Calculated properties

We ran rev-vdW-DF2 on a single PtSe2 sheet on a polar monolayer In2Te3 substrate of the α-In2Se3 structure type (2×2 on √3×√3 cells, rotated by 30°, the polar layer strained to fit, the polar layer's dipole away from PtSe2, which lies on its sixfold side) (remark: not checked against measurements) and found that its ΔEC (PtSe2 − polar layer) is 0.556 eV and its E_CBM(PtSe2) − E_vac(below the polar layer) is -3.606 eV.